First-principles data

Task: estimate the rev-vdW-DF2 result for SiHCl3* on Mo3Si(110) (Si-terminated) with 16.3 O per nm² pre-adsorbed (simulation cell of 1.35 nm² in the surface plane) (remark: the surface itself rearranges; the layer rearranges into a lower form than its reference; the search may have missed a lower arrangement of the layer; may include a further rebuilding of the surface).
Answer: net adsorbate charge (Bader partitioning of the electron density) 0.03 e, ΔWF on adsorption -0.05 eV and wavenumber of the stiffest harmonic adsorbate mode 2247 1/cm

Task: estimate the HSE06 ΔSCF result for a Ga atom (bonded to 4 O at 1.85 to 1.97 Å; 3.0 Å from the defect's centre; 0.1 Å into the amorphous Al2O3 from the interface) at an O vacancy (charge +2; 1.9 Å into the amorphous Al2O3 from the interface) in a stack of amorphous Al2O3 on amorphous InGa3Zn2O8 (remark: atoms' shifts narrowly missed their lab check; one small model of the interface).
Answer: EB(Ga 2p, with defect) − EB(Ga 2p, same atom without defect) 0.90 eV